[MACE-MPA-0 (machine-learned potential)] Ti4CuSi4 [C2/m]: min. optical phonon freq. at Γ (imag. as negative) = 108.2 1/cm
[SevenNet-0 (machine-learned potential)] Ca9Sn3O2 [P-3m1], Sr substituting for Ca (14-fold site), 1 in 18: substitution energy = 0.25 eV